Simulation summary

monoclinic ZrWTeO₈ (space group #3) by hybrid DFT (HSE06) -> calculated lowest direct bandgap 3.81 eV, calculated electronic band gap E_g with SOC included 3.56 eV
hexagonal Ti₃Mo₂Si₃C (space group #193) by DFT (r2SCAN) -> shear modulus μ 132 GPa, Young's modulus 326 GPa
RhCuAl2 (space group Cmme) by r2SCAN+rVV10 -> calculated VBM–CBM gap 0.00 eV
chalcopyrite CaGeN₂, substitutional Na impurity at the Ca site (Na_{Ca}) by r2SCAN, against HSE06's band edges -> acceptor charge transition level referenced to the VBM 0.20 eV, distance of the deepest charge transition level from the closer band edge 0.20 eV, acceptor-related photoluminescence band maximum ħω_max 3.03 eV